Computed values

Ag$_4$Br$_2$I$_3$Cl$_3$ (Cm, monoclinic) was studied in TPSS (remark: doubtful: it includes the strain energy of another functional's geometry), where its formation energy per atom equals -0.24 eV/atom. Within optB86b-vdW, Na2SrPbBr6 (R3) (remark: doubtful: it includes the strain energy of another functional's geometry) is found to have a formation energy per atom of -1.80 eV/atom. Within GGA-PBEsol, Ir$_2$CdGa (P4/mmm, tetragonal) is found to have a formation energy per atom of -0.12 eV/atom. Within r²SCAN, MgHg$_2$ZnTe$_4$ (R3m, rhombohedral) is found to have a formation energy per atom of -0.48 eV/atom. KBa$_2$InBr$_6$ (R3, rhombohedral) was studied in LDA (remark: doubtful: it includes the strain energy of another functional's geometry), where its formation energy per atom equals -1.98 eV/atom. Within HSE, La$_2$Ag$_2$O$_5$ (C2/m, monoclinic) is found to have a formation energy per atom of -1.88 eV/atom. Within LAK, Ag4IrCu (I422) (remark: doubtful: it includes the strain energy of another functional's geometry) is found to have a formation energy per atom of 0.34 eV/atom. Within LDA, Cu$_3$Al (Pmm2, orthorhombic) (remark: doubtful: it includes the strain energy of another functional's geometry) is found to have a formation energy per atom of -0.16 eV/atom. In the lab, Cu3Al (phase not stated) shows a formation enthalpy of -16.8 kcal/mol (298 K). KSmTe2 (R-3m) was studied in BEEF-vdW (remark: doubtful: it includes the strain energy of another functional's geometry), where its formation energy per atom equals -1.28 eV/atom. Within PBEsol+SOC, Ca$_2$ThS$_4$ (Cmmm, orthorhombic) (remark: doubtful: it includes the strain energy of another functional's geometry) is found to have a formation energy per atom of -2.01 eV/atom. BeCu$_2$GeSe$_3$S (Cm, monoclinic) was studied in PET-OMAD-S (machine-learned potential), where its formation energy per atom equals -0.40 eV/atom. Mg3SSe2 (Immm) was studied in SCAN (remark: doubtful: it includes the strain energy of another functional's geometry), where its formation energy per atom equals -1.51 eV/atom. Ag2ZnPbS4 (I-4) was studied in PET-OMat-S (machine-learned potential), where its formation energy per atom equals -0.28 eV/atom. Within SOGGA, La2Au4ZnGaIn2 (C222) is found to have a formation energy per atom of -0.57 eV/atom. CdF2 (Pnma) was studied in LDA (remark: doubtful: it includes the strain energy of another functional's geometry), where its formation energy per atom equals -2.31 eV/atom. In experiments on CdF2 (C1 (fluorite), Fm-3m), the formation enthalpy is -700.4 kJ/mol (298.15 K). SrMgAu$_2$In$_2$ (P-3m1, trigonal) was studied in LDA, where its formation energy per atom equals -0.55 eV/atom.